Formula & Space group & Case & Method & Remark & Result \\
\hline
MgSc3In2 & - & (110) film, about 8 Å thick, with Tl for the outermost In & DFT-PBEsol & - & E_vac − E_F 3.98 eV \\
cubic Ti3Zn3N & Fd-3m & Zr incorporated on the Ti sublattice, 1 in every 12 substituted & DFT-r2SCAN & - & unit-cell parameter a 11.46 Å; mean dopant–neighbour distance over the 2 closest atoms 2.223 Å; change in cell volume per atom 1.740 % \\
trigonal SnP2O6F2 & P-3 & 2D sheet, 2 ML & r2SCAN+D3(BJ) & - & electron affinity (EA) 3.50 eV \\
(1 0 0)-oriented orthorhombic Nb3WMo2 surface & Cmmm & film 4.5 angstroms in thickness & DFT-PBEsol & - & electronic DOS in a window of about ±0.2 eV centered on the Fermi energy 1.315 states/eV per atom \\
orthorhombic Ta3Nb2C5 & Immm & neutral Ta-site vacancy (site 1 of 2), relative to the pure elements, supercell of 50 atoms & AM05 & doubtful: it includes the strain energy of another functional's geometry & ΔE_f 4.79 eV \\
orthorhombic Ag3AsS4 & Pmn2_1 & - & vdW-DF3-opt2 & doubtful & computed widest DOS gap near the Fermi level E_F 0.745 eV \\
Pd4AgO8 & C2/m & - & MACE-MPA-0 (machine-learned potential) & - & G_VRH 24.00 GPa; Hill Young's modulus E_H 63.89 GPa; Poisson's ratio (Voigt–Reuss–Hill average) 0.331; speed of sound (longitudinal, polycrystalline) 4.009 km s⁻¹; polycrystalline shear wave velocity 2.014 km s⁻¹; Debye characteristic temperature from elastic data 277.1 K \\
tetragonal In2Al3As4Sb & I-4m2 & S incorporated on the As sublattice (site 2 of 2), 1 in every 12 substituted & DFT-PBEsol & - & computed widest DOS gap near the Fermi level E_F 0.491 eV; computed gap between the highest occupied and lowest unoccupied levels 0.000 eV \\